Calculated properties

PBEsol (partly with r2SCAN force constants) + T-matrix and Boltzmann transport predicts that Mn_Si in 4H-SiC [P63mc, hexagonal] (orientation-averaged, quasicubic silicon position in the 4H lattice, net charge +1, 2 unpaired e⁻, defect conc. 1 x 10^20 cm^-3, free-carrier scattering not included) (remark: the same calculation in r2SCAN missed its lab check on dopants that give free carriers; leaves out scattering by the defect's spin or reorientation; from a small supercell, whose images affect the defect strongly) has a κL (300 K, defect mass perturbation only) of 284 W/mK.